1. Si(100)-(2×1) surface with all dimers doubly occupied by F (one per dimer atom), one impact of a neutral 50 eV Ar atom, angle of incidence 75° (normal = 0°), 1.24 Å from F 1.5 Å above the top and 0.74 Å from F 1.5 Å above the top, 0 K, depth below the topmost host atom, negative for positions above it: r2SCAN molecular dynamics (remark: one trajectory, not a mean) instantaneous separation r between the projectile and its nearest neighbour at 0.8 fs 3.24 Å, instantaneous separation r between the projectile and its nearest neighbour at 5 fs 2.82 Å, instantaneous separation r between the projectile and its nearest neighbour at 9.2 fs 2.50 Å, instantaneous separation r between the projectile and its nearest neighbour at 13.4 fs 2.33 Å, instantaneous separation r between the projectile and its nearest neighbour at 17.6 fs 2.35 Å, instantaneous separation r between the projectile and its nearest neighbour at 21.8 fs 2.56 Å